Calculated properties

When orthorhombic C₂Cl₄N₃P (No. 63) (0.5 GPa) is calculated with HSE06+D3, the distance from P to its farthest first-shell neighbor is 1.607 Å and the (V − V0)/V0 is -5.095 %.

When Ni8As2P (C2/m) (-1.6% biaxial strain in the (001) plane) is calculated with r2SCAN, the distance from P to its farthest first-shell neighbor is 2.288 Å and the (001) out-of-plane strain is 1.981 %.

When monoclinic C₂H₄P₄ (No. 9) (1.5 GPa) is calculated with HSE06+D3, the distance from P to its farthest first-shell neighbor is 2.096 Å and the (V − V0)/V0 is -16.32 %.

We ran HSE06 on orthorhombic ZnSnAsP (No. 24) (+2.4% uniaxial strain parallel to [100]) and found that its distance from P to its farthest first-shell neighbor is 2.539 Å and its mean lateral strain ε_lat is -0.776 %.

When orthorhombic ordered YP₀.₂As₀.₈ (No. 71) (under biaxial strain of +1.6% in the (001) plane) is calculated with r2SCAN, the distance from P to its farthest first-shell neighbor is 2.945 Å and the (001) out-of-plane strain is -0.901 %.

We ran r2SCAN on monoclinic MoPO₅ (No. 15) (2 GPa) and found that its distance from P to its farthest first-shell neighbor is 1.533 Å and its (V − V0)/V0 is -3.678 %.

When orthorhombic Mg₃P₂O₈ (No. 64) is calculated with r2SCAN, the distance from P to its farthest first-shell neighbor is 1.592 Å.

When monoclinic C₆H₆IP (No. 11) (-2.4% uniaxial strain parallel to [010]) is calculated with HSE06+D3, the distance from P to its farthest first-shell neighbor is 1.722 Å.